{"formula": "CsMnF6", "sg": "R-3m", "case": "lattice fixed to that of CsReF6", "xc": "mTASK", "spin polarization near the Fermi level [%]": 100, "maximum atom-resolved spin moment [Bohr magnetons]": 2.402}
{"formula": "Cu4Ca2SiGeS8", "sg": "Amm2", "xc": "HSE12s", "computed minimum direct band gap [eV]": 2.852}
{"formula": "Ba3LaAg4", "sg": "P4/mmm", "xc": "PBEsol", "volume per atom [Å³/atom]": 30.5}
{"formula": "TiSnSe4O12", "sg": "P-1", "xc": "MACE-MPA-0 (machine-learned potential)", "bulk modulus [GPa]": 36}
{"formula": "Cu4Zn2SiGeSe6Te2", "sg": "Pm", "xc": "HSE06", "unit-cell parameter a [Å]": 6.970, "lattice constant b [Å]": 7.988, "c lattice constant [Å]": 7.036, "crystal density [g cm⁻³]": 5.463, "mean nearest-neighbor separation [Å]": 2.411, "β angle of the conventional unit cell [°]": 109.5}
{"formula": "Sr4As2ClBr", "sg": "P-1", "xc": "r2SCAN", "computed minimum direct band gap [eV]": 0.883}
{"formula": "LaNiSnSi", "sg": "Cmcm", "xc": "SevenNet-0 (machine-learned potential)", "volume per atom [Å³/atom]": 20.7}
{"formula": "CuPtO3", "sg": "Cmmm", "xc": "r2SCAN", "R(589 nm) [%]": 33.89, "optical constant n at 589 nm": 2.942, "optical extinction coefficient at a wavelength of 589 nm": 1.504, "optical constant n at 193 nm": 1.711, "optical extinction coefficient at a wavelength of 193 nm": 1.284}
{"formula": "Pb4STe3", "sg": "R-3m", "case": "under biaxial strain of -1.5% in the (0001) plane", "xc": "PBEsol", "volume per atom [Å³/atom]": 30.9}
{"formula": "Hf2CoCu3Al2", "sg": "P3m1", "xc": "PBEsol", "E_form [eV atom⁻¹]": -0.39}
{"formula": "Sn5SSe5Te4", "sg": "P3m1", "case": "+1% biaxial strain in the (0001) plane", "xc": "r2SCAN+D3(BJ)", "unit-cell parameter a [Å]": 3.957, "c lattice constant [Å]": 31.66, "crystal density [g cm⁻³]": 5.921, "mean nearest-neighbor separation [Å]": 2.795, "shortest Te nearest-neighbour distance [Å]": 2.899, "d_max from Te to its first coordination shell [Å]": 2.915}
{"formula": "MgAlInS2Te2", "sg": "C2", "case": "lattice fixed to that of CdAlInS2Te2", "xc": "HSE06@PBE", "computed minimum direct band gap [eV]": 2.202}